Simulation summary

Tb-substituted m-phase Hf$_{0.5}$Zr$_{0.5}$O$_{2}$ (P21/c) with a Tb cation fraction of 6.25% and a compensating O-vacancy fraction of 1.56% (unstressed, disorder represented by a single Hf$_{15}$Zr$_{15}$Tb$_{2}$O$_{63}$ quasirandom cell) was studied in r2SCAN+rVV10, where its average transverse effective charge Z*$_{T}$ of Tb equals 3.94 e, its average transverse effective charge Z*$_{T}$ of Hf equals 5.14 e, its average transverse effective charge Z*$_{T}$ of Zr equals 5.23 e and its average transverse effective charge Z*$_{T}$ of O equals -2.59 e.